Simulation summary

Q: What does r²SCAN give for IrSb2 in Pnnm?
A: The density of states at the Fermi level is 0.31 per eV per atom.

Task: estimate the r²SCAN result for SrPdAl5 in P4/mmm.
Answer: density of states at the Fermi level 0.26 per eV per atom

Q: What does r²SCAN give for CaAg2In5 in Immm?
A: The density of states at the Fermi level is 0.33 per eV per atom.

Task: estimate the r²SCAN result for VAu4 in I4/m.
Answer: density of states at the Fermi level 0.41 per eV per atom

Q: What does r²SCAN give for Ti5Ta5Nb2 in P-1?
A: The density of states at the Fermi level is 1.52 per eV per atom.

Q: What does r²SCAN give for LaCuSi in P-6m2?
A: The density of states at the Fermi level is 0.51 per eV per atom.

Q: What does r²SCAN give for Au8Al3 in R-3c?
A: The density of states at the Fermi level is 0.17 per eV per atom.

Task: estimate the r2SCAN+U result for Ag4NiF7 in P-1.
Answer: density of states at the Fermi level 0.45 per eV per atom

Q: What does r²SCAN give for Hf2Pd9Zn in P4/mmm?
A: The density of states at the Fermi level is 0.48 per eV per atom.

Q: What does r²SCAN give for V4Zn2CN in P-3m1?
A: The density of states at the Fermi level is 0.41 per eV per atom.

Task: estimate the r²SCAN result for HoRh3C in Pm-3m.
Answer: density of states at the Fermi level 0.090 per eV per atom

Q: What does r²SCAN give for AgMnS2 in C2/m?
A: The density of states at the Fermi level is 0.22 per eV per atom.